Q: What does CCSD(T)//ωB97X-D3(BJ) give for the gas-phase dissociation TeMe(NCO) → Te(NCO) + CH3 (remark: not checked against measurements)?
A: The ΔE$_{diss}$(0 K) is 2.24 eV.

Task: estimate the PBE0-D3(BJ)//ωB97X-D3(BJ) result for the removal of CO from gaseous MnH(CO)$_{5}$ to leave MnH(CO)$_{4}$ (remark: not checked against measurements).
Answer: ΔE$_{diss}$(0 K) 1.94 eV

Task: estimate the CCSD(T)//ωB97X-D3(BJ) result for cleavage of the Si(NH$_{2}$)$_{3}$–H bond in gas-phase SiH(NH$_{2}$)$_{3}$ (remark: not checked against measurements).
Answer: ΔE$_{diss}$(0 K) 4.08 eV

Task: estimate the r2SCAN-D4//ωB97X-D3(BJ) result for the gas-phase dissociation i-C3F7 → CF3CCF3 + F (parent molecule: heptafluoroisopropyl radical) (remark: not checked against measurements).
Answer: ΔE$_{diss}$(0 K) 5.07 eV

Q: What does CCSD(T)//ωB97X-D3(BJ) give for the removal of O$_{2}$CH from gaseous Ga(O$_{2}$CH)$_{2}$ to leave Ga(O$_{2}$CH) (remark: not checked against measurements)?
A: The ΔE$_{diss}$(0 K) is 2.48 eV.

Q: What does PBE0-D3(BJ)//ωB97X-D3(BJ) give for the gas-phase dissociation SnBr2I → SnBrI + Br (remark: not checked against measurements)?
A: The ΔE$_{diss}$(0 K) is 1.62 eV.

Q: What does CCSD(T)//ωB97X-D3(BJ) give for the gas-phase dissociation InMe(AsH3) → In(AsH3) + CH3 (remark: not checked against measurements)?
A: The ΔE$_{diss}$(0 K) is 2.32 eV.

Q: What does PBE0-D3(BJ)//ωB97X-D3(BJ) give for cleavage of the SbI–I bond in gas-phase SbI$_{2}$ (remark: not checked against measurements)?
A: The ΔE$_{diss}$(0 K) is 2.12 eV.